Simulation summary

According to HSE06 (relaxed in HSE06), N-doped amorphous Ga-Zn-O (one N_O, Ga:Zn = 1:5) (n-type limit (E<sub>F</sub> at the CBM), ½N<sub>2</sub> and ½O<sub>2</sub> reservoirs, O site with pre-defect bonds to Zn of 1.90, 1.95, 1.99 and 2.06 Å) (remark: a learned potential made the glass; not checked against measurements, and a related check on crystals missed; one site in one model) has a formation energy in charge state +1 of 6.02 eV, a formation energy in charge state 0 of 4.58 eV and a formation energy in charge state -1 of 3.51 eV.
At the HSE06 on r2SCAN geometries level, an In atom (bonded to 5 O at 2.08 to 2.24 Å) in amorphous In-Ga-Zn-O (In:Ga:Zn = 1:1:2) (quenched sample no. 5, free of defects) (remark: such values missed their lab check, which had only other elements; a learned potential made the glass) shows a ¹¹⁵In nuclear quadrupole coupling constant (C_Q) of 80 MHz.